Li2Tl (P6/mmm) / r2SCAN / crystallographic density Dx 6.35 g cm⁻³ / decomposition energy (negative if stable) 38 meV atom⁻¹ / atomisation energy per atom 1.98 eV per atom / N(EF) 0.29 per eV per atom